Simulation summary

Compound	Space group	Case	Method	Remark	log10 of the equilibrium association constant K = [XY]/([X][Y]) in dilute solution at 100 °C (pair and free-solute concentrations per host atom)	log10 of the equilibrium association constant K = [XY]/([X][Y]) in dilute solution at 400 °C (pair and free-solute concentrations per host atom)
copper (Cu)	Fm-3m	interstitial-interstitial C–O complex, periodic simulation cell of 108 sites	r²SCAN	not checked against measurements; may not be converged with the k-mesh; only an order of magnitude, with no vibrational entropy	2.4	1.9